Computed values

## As2 Ni1 O1 in C2/m
r2SCAN results
nearest-neighbour bond length d(Ni–O): 1.86 Å
nearest-neighbour bond length d(Ni–As): 2.37 Å
nearest-neighbour As–As distance: 2.45 Å

## Ir1 Te2 Y3 in Immm
r2SCAN+rVV10 results
energy above the ground-state hull: 89 meV/atom
E$_{coh}$ per atom: 5.57 eV per atom
density of states at the Fermi level: 0.54 per eV per atom
γ$_{band}$: 7.62 mJ/(mol K²)
formation energy E$_f$ calculated with spin–orbit coupling (SOC): -1.290 eV per atom

## Mg4 N12 O1 P6 in I$\bar{4}$3m, T/K = 600
r2SCAN results
phonon frequency below which 50% of the heat is carried: 80 cm-1
phonon frequency below which 90% of the heat is carried: 244 cm-1

## Cu1 In1 Mg2 S4 in I$\bar{4}$2m
GW (G0W0 from r2SCAN) results
calculated direct band gap: 2.58 eV
bandgap calculated with spin–orbit coupling (SOC): 2.55 eV
calculated direct gap E$_g$,dir with spin-orbit coupling included: 2.55 eV